1. free-standing (111) slab of polar orthorhombic (Pca21) ZrO2 with 5 cation layers, c as the polar axis, 4 O removed from each side per 46 Å² cell, 2 F added for every O removed: LDA on r2SCAN+rVV10 geometries (remark: not checked against measurements) vacuum level at the polarization's positive face minus that at its negative face -0.35 eV